formula; system; method; smallest eigenvalue of the on-site force-constant matrix of Mn [eV/Å²]; on-site IFC of Mn (intermediate axis) [eV/Å²]; on-site force constant of Mn along the stiffest direction [eV/Å²]
α-aluminum(III) oxide; Mn atom occupying an Al lattice site (Mn(Al)), q = -1, spin state 2S = 5; DFT (r2SCAN); 11.7; 18.9; 18.9